Calculated properties

## gas-phase complex formed between InCl<sub>3</sub> and (CH<sub>3</sub>)<sub>3</sub>CNH<sub>2</sub> before protolysis releases HCl and leaves In((CH<sub>3</sub>)<sub>3</sub>CNH)Cl<sub>2</sub>, singlet
ωB97M-V//ωB97X-D3(BJ) results
remark: not checked against measurements
enthalpy relative to the separated reactants at 298 K: -143.1 kJ/mol

## product complex of the gas-phase ligand exchange BH(CH3)2 + BH3 → BH2CH3 + BH2CH3, singlet
r2SCAN-D4//ωB97X-D3(BJ) results
remark: not checked against measurements
enthalpy relative to the separated reactants at 298 K: -149.0 kJ/mol

## exit-channel complex of the gas-phase Sn(C<sub>2</sub>H<sub>5</sub>)Cl<sub>3</sub> + Zn(C<sub>2</sub>H<sub>5</sub>)<sub>2</sub> → Sn(C<sub>2</sub>H<sub>5</sub>)<sub>2</sub>Cl<sub>2</sub> + Zn(C<sub>2</sub>H<sub>5</sub>)Cl ligand exchange, singlet
r2SCAN-D4//ωB97X-D3(BJ) results
remark: not checked against measurements
enthalpy relative to the separated reactants at 298 K: -130.8 kJ/mol

## pre-reactive complex for gas-phase ligand exchange between MoHCl<sub>3</sub> and AlH<sub>3</sub> to form MoH<sub>2</sub>Cl<sub>2</sub> and AlH<sub>2</sub>Cl, triplet
r2SCAN-D4//ωB97X-D3(BJ) results
remark: not checked against measurements
enthalpy relative to the separated reactants at 298 K: -102.7 kJ/mol

## the reactant complex of the gas-phase abstraction Zn(C2H5)2 + O → Zn(C2H4)(C2H5) + OH, triplet
r2SCAN-D4//ωB97X-D3(BJ) results
remark: not checked against measurements
enthalpy relative to the separated reactants at 298 K: -154.9 kJ/mol

## gas-phase oxidative-addition intermediate (reactants Mo(CO)5 + HBr, product MoHBr(CO)5), in the singlet state, with the new bonds and those yet to be cleaved
r2SCAN-D4//ωB97X-D3(BJ) (ωB97X-V for some structures) results
remark: not checked against measurements
enthalpy relative to the separated reactants at 298 K: -49.0 kJ/mol

## exit-channel complex of the gas-phase CoCl<sub>2</sub> + AlH(CH<sub>3</sub>)<sub>2</sub> → CoHCl + Al(CH<sub>3</sub>)<sub>2</sub>Cl ligand exchange, quartet
PBE0-D3(BJ)//ωB97X-D3(BJ) results
remark: not checked against measurements
enthalpy relative to the separated reactants at 298 K: -167.3 kJ/mol

## reactant complex of the gas-phase oxidative addition Ru(Me-amd)2(CO) + SiH2Cl2 → RuH(Me-amd)2(SiHCl2)(CO), singlet; Me-amd: N,N'-dimethylacetamidinate
PBE0-D3(BJ)//ωB97X-D3(BJ) results
remark: not checked against measurements
enthalpy relative to the separated reactants at 298 K: -81.0 kJ/mol

## the product complex of the gas-phase silylation Zn(C2H5)2 + Si2Cl6 → Zn(SiCl3)(C2H5) + SiCl3CH2CH3, singlet
r2SCAN-D4//ωB97X-D3(BJ) results
remark: not checked against measurements
enthalpy relative to the separated reactants at 298 K: -102.2 kJ/mol

## the reactant complex of the gas-phase oxidative addition CoH(PF3)3 + CH3CH2I → CoH(C2H5)I(PF3)3, singlet
PBE0-D3(BJ)//ωB97X-D3(BJ) results
remark: not checked against measurements
enthalpy relative to the separated reactants at 298 K: -109.1 kJ/mol

## reactant adduct in the vapor-phase protolysis step W(OH)Br4 + H2O → W(OH)2Br3 + HBr, spin-1/2 state
PW6B95-D3(BJ)//ωB97X-D3(BJ) results
remark: not checked against measurements; strong spin-orbit coupling is left out
enthalpy relative to the separated reactants at 298 K: -62.9 kJ/mol

## an intermediate of the gas-phase ligand exchange Ti(N(CH3)2)4 + SiH2I2 → Ti(N(CH3)2)3I + SiH2IN(CH3)2, singlet, with both the old and the new bonds
PBE0-D3(BJ)//ωB97X-D3(BJ) results
remark: not checked against measurements
enthalpy relative to the separated reactants at 298 K: -26.1 kJ/mol

## gas-phase complex formed between TiBr<sub>4</sub> and CH<sub>3</sub>C(O)OH before protolysis releases HBr and leaves Ti(CH<sub>3</sub>C(O)O)Br<sub>3</sub>, singlet
PBE0-D3(BJ)//ωB97X-D3(BJ) results
remark: not checked against measurements
enthalpy relative to the separated reactants at 298 K: -46.0 kJ/mol

## intermediate formed when GaF<sub>3</sub> undergoes gas-phase ligand exchange with SnCl<sub>4</sub> to yield GaClF<sub>2</sub> and SnCl<sub>3</sub>F, singlet, with both the old and the new bonds
ωB97M-V//ωB97X-D3(BJ) results
remark: not checked against measurements
enthalpy relative to the separated reactants at 298 K: -75.5 kJ/mol

## reactant adduct in the vapor-phase protolysis step RuF5 + CH3CH2OH → Ru(CH3CH2O)F4 + HF, quartet PES
ωB97M-V//ωB97X-D3(BJ) results
remark: not checked against measurements
enthalpy relative to the separated reactants at 298 K: -169.0 kJ/mol

## reactant complex of the gas-phase abstraction Ni(EtCp)2 + OH → Ni(cyclo[C(CH2CH2)CHCHCHCH])(EtCp) + H2O, doublet
r2SCAN-D4//ωB97X-D3(BJ) results
remark: not checked against measurements
enthalpy relative to the separated reactants at 298 K: -147.1 kJ/mol

## intermediate formed when WH<sub>3</sub>F<sub>3</sub> undergoes gas-phase ligand exchange with AlH<sub>3</sub> to yield WH<sub>4</sub>F<sub>2</sub> and AlH<sub>2</sub>F, singlet, with both the old and the new bonds
r2SCAN-D4//ωB97X-D3(BJ) results
remark: not checked against measurements
enthalpy relative to the separated reactants at 298 K: -173.8 kJ/mol

## intermediate of the gas-phase ligand exchange Si(OCH3)4 + SiH3N(CH3)2 → Si(N(CH3)2)(OCH3)3 + SiH3OCH3, singlet, with both the old and the new bonds
r2SCAN-D4//ωB97X-D3(BJ) results
remark: not checked against measurements
enthalpy relative to the separated reactants at 298 K: 29.7 kJ/mol

## product complex of the gas-phase ligand exchange Ru(CH2CHCH2)2(cod) + SiH2Cl2 → Ru(CH2CHCH2)(cod)Cl + SiH2ClCH2CHCH2, singlet; cod: 1,5-cyclooctadiene
PBE0-D3(BJ)//ωB97X-D3(BJ) results
remark: not checked against measurements
enthalpy relative to the separated reactants at 298 K: 8.1 kJ/mol

## reactant complex of the gas-phase abstraction Rh(EtCp)(cod) + CH3 → Rh(cyclo[C(CH2CH2)CHCHCHCH])(cod) + CH4, doublet; cod: 1,5-cyclooctadiene
r2SCAN-D4//ωB97X-D3(BJ) results
remark: not checked against measurements
enthalpy relative to the separated reactants at 298 K: -2.6 kJ/mol

## prereaction complex for gas-phase formation of W(CH<sub>3</sub>O)<sub>3</sub>Cl<sub>2</sub> and HCl from W(CH<sub>3</sub>O)<sub>2</sub>Cl<sub>3</sub> and CH<sub>3</sub>OH by protonolysis, doublet
ωB97M-V//ωB97X-D3(BJ) results
remark: not checked against measurements; strong spin-orbit coupling is left out
enthalpy relative to the separated reactants at 298 K: -94.8 kJ/mol

## product complex of the gas-phase abstraction Al(CH3CH(CH3)O)(CH3)2 + O → Al(CH3CH(CH3)O)(CH2)(CH3) + OH, triplet
PBE0-D3(BJ)//ωB97X-D3(BJ) results
remark: not checked against measurements
enthalpy relative to the separated reactants at 298 K: -225.1 kJ/mol

## the reactant complex of the gas-phase ligand exchange TaH2I3 + BH3 → TaH3I2 + BH2I, singlet
PBE0-D3(BJ)//ωB97X-D3(BJ) results
remark: not checked against measurements
enthalpy relative to the separated reactants at 298 K: -193.5 kJ/mol

## product complex of the gas-phase protolysis Mo((CH3)3CN)2(N(CH3)2)2 + CH3CH(CH3)OH → Mo(CH3CH(CH3)O)((CH3)3CN)2(N(CH3)2) + HN(CH3)2, singlet
ωB97M-V//ωB97X-D3(BJ) results
remark: not checked against measurements
enthalpy relative to the separated reactants at 298 K: -72.1 kJ/mol